Calculated properties

compound; symmetry; system; functional; average outward relaxation of the first-neighbor shell around the defect [Å]; largest displacement of a host atom [Å]
Mg₂CaAs₂; P-3m1; neutral Ca-on-Mg antisite, 30-atom cell; GGA-PBE; 0.114; 0.128